Crystal	Space group	System	Functional	Remark	Isotropic hyperfine coupling constant of ¹⁷⁷Hf [MHz]	¹⁷⁷Hf dipolar HFC A<sub>dip</sub> (A∥ = A<sub>iso</sub> + 2A_dip) [MHz]
HfO2	Pca21	Y on Hf's site next to Zr on Hf's site, charge 0, spin 1/2, about C1 symmetry, nucleus: Hf with 7 O at 2.02 to 2.22 Å, 2.2 Å from the atom with the most spin	DD-PBE0 on HSE06 geometries	the electron may be partly the host's own; the isotropic part lacks core polarization	-21.5	-0.73